Simulation summary

| Formula | Space group | Functional | Remark | Maximum zone-center phonon frequency (no LO-TO splitting) [cm⁻¹] |
|---|---|---|---|---|
| LuRb$_{2}$CsI$_{6}$ | #146 | DFT (r2SCAN) | without LO-TO splitting | 124 |